Calculated properties

compound & space group & functional & remark & result \\
\hline
Ni2 Pt7 V1 & Pm & r²SCAN & the magnetic order is undecided & largest atomic moment 1.46 μB; magnetisation 0.00 T; size of the spin polarisation at Fermi level 0.0 %; lead of parallel spins over the best other order -15.1 meV per magnetic atom \\
Cr1 Er1 O6 Sr3 & R$\bar{3}$c & r²SCAN & - & volume 14 Å³/atom \\